DFT results

Crystal; Symmetry; Case; Theory; Remark; Result
AlPS2Te2; C2; -; GW (G0W0 from PBE); -; calculated E_g^dir 1.410 eV
tantalum niobium carbide (TaNbC2); P-6m2; biaxially strained by +0.75% in the (10-10) plane; PET-OMat-S (machine-learned potential); -; "energy difference ΔE with respect to the unstrained lattice 2.046 meV per atom; avg. in-plane stress (+ = tension) 3.895 GPa"
strontium niobium tin oxide (Sr2NbSnO6); P4/mmm; -; MACE-MPA-0 (machine-learned potential); -; compression modulus 132 GPa
tantalum niobium nitride (TaNb2N3); I4/mmm; -; DFT (PBEsol); -; density of states N(E) averaged over approximately E_F ± 0.2 eV 0.460 states/eV per atom
Ca2O6SbTa; I4/m; -; DFT (r2SCAN); doubtful: it includes the strain energy of another functional's geometry; ΔH_f -2.62 eV/atom
gold indium antimonide (AuIn2Sb2); C2/c; -; DFT (r2SCAN); doubtful: it includes the strain energy of another functional's geometry; ΔH_f -0.07 eV/atom
BaO2SeZr; P4/mmm; P = 10 GPa; DFT (r2SCAN); -; average volume per atom 18.2 Å3/atom
magnesium metasilicate (MgSiO3); Cm; -; DFT (PBE); doubtful; m_h* (harmonic average over directions) 1.560 m0